Formula  Space group  Case  Method  Remark  Result
Fe4SbAs3S4  P1  -  DFT (r2SCAN)  -  mean electron effective mass 3.44 m_e
ordered NiGe0.25Si0.75  Pm  point defect V_Si^{0} (next to 6 Ni and 2 Si), 32-site supercell, all Δμ = 0 relative to the elemental phases  r²SCAN+rVV10  doubtful: it includes the strain energy of another functional's geometry  formation energy 2.2 eV
rock-salt scandium monocarbide  -  (001) facet, d_slab = 18.5 Å  WC  doubtful: it includes the strain energy of another functional's geometry  surface energy 1.5 J/m2
InYAl2N4  P-42m  neutral Al-on-Y antisite, 32-atom cell, from the pure elements  PET-OMat-S (machine-learned potential)  -  formation energy -0.2 eV